[HSE06 on r2SCAN geometries] non-crystalline In–Ga–Zn oxide with [In]:[Ga]:[Zn] = 3:2:1, O atom (bonded to 3 In and 1 Ga; 3.57 Å from the defect) at an O vacancy (charge 0; the missing O was bonded to 3 In and 1 Ga; nearest metals Ga at 1.6 Å, In at 2.0 Å, In at 2.6 Å, In at 2.6 Å and In at 3.6 Å) (remark: such values missed their lab check; a learned potential made the glass): oxygen-17 quadrupolar coupling C_Q = -2.46 MHz
[HSE06 on r2SCAN geometries] non-crystalline In–Ga–Zn oxide with [In]:[Ga]:[Zn] = 1:4:1, O atom (bonded to 3 Ga; 2.80 Å from the defect) at interstitial H (charge -1; as a hydroxyl; nearest metals Ga at 2.3 Å, Ga at 2.4 Å, Ga at 2.6 Å, Ga at 2.7 Å and Ga at 2.8 Å) (remark: such values missed their lab check; a learned potential made the glass; metals trap two of the electrons, and in HSE06 such forms are almost never as stable as charge +1; includes a lasting rearrangement of the glass): oxygen-17 quadrupolar coupling C_Q = 3.19 MHz
[HSE06 on r2SCAN geometries] amorphous Ga-Zn-O with Ga:Zn = 1:1, O atom (bonded to 1 Ga and 2 Zn; 3.51 Å from the defect) at an O vacancy (charge +2; the missing O was bonded to 2 Ga and 1 Zn; nearest metals Ga at 2.7 Å, Ga at 3.2 Å, Ga at 3.3 Å, Zn at 3.4 Å and Ga at 3.5 Å) (remark: such values missed their lab check; a learned potential made the glass; includes a lasting rearrangement of the glass): oxygen-17 quadrupolar coupling C_Q = 4.49 MHz
[LAK on r2SCAN geometries] amorphous In-Ga-O with In:Ga = 1:1, O atom (bonded to 2 In and 1 Ga; to 3 In and 1 Ga without the defect; 2.91 Å from the defect) at an O vacancy holding one H (charge -1; as H on metal; the missing O was bonded to 2 In and 1 Ga; nearest metals Ga at 1.9 Å, In at 2.3 Å, In at 2.5 Å, In at 3.6 Å and Ga at 3.7 Å) (remark: such values missed their lab check; a learned potential made the glass; it may ionize in a larger cell; metals trap two of the electrons, and in HSE06 such forms are almost never as stable as charge +1): oxygen-17 quadrupolar coupling C_Q = 3.38 MHz